Calculated properties

* HfO2 in Pca21, Ti on Hf's site next to a vacancy of O, charge -1, spin 1/2, on the O site with 4 Hf at a mean 2.18 Å, about C1 symmetry, nucleus: O with 1 Ti at 1.99 Å and 2 Hf at 2.06 to 2.10 Å, 1.99 Å from the atom with the most spin: hybrid DFT (HSE06) (remark: the electron may be partly the host's own) principal component of A(¹⁷O) with the smallest absolute value 2.81 MHz, ¹⁷O principal hyperfine coupling constant (middle by magnitude) 5.29 MHz, oxygen-17 hyperfine interaction tensor eigenvalue farthest from zero 5.58 MHz, A_iso^core(¹⁷O) -1.69 MHz